compound  space group  method  remark  result
gaseous PH2Cl  -  PBE0-D3(BJ)  -  dipole moment 1.44 D; E(HOMO) -7.74 eV; theoretical H-L gap 6.54 eV; zero point energy 48.6 kJ mol⁻¹; standard molar entropy S°_m(298 K) 256 J/(mol K); wavenumber of the strongest IR-active mode in the harmonic approximation 518 cm^-1
Li₂CdPb  No. 225  RPBE + Boltzmann transport with electron-phonon scattering  the same calculation in r2SCAN missed its lab check on Hall coefficients for a constant mean free path  ordinary low-field Hall coefficient RH at 295 K (negative for electrons) 0.244 ×10⁻¹⁰ m³/C; phonon-limited Hall mobility μH at 295 K 1.3 cm²/(V s)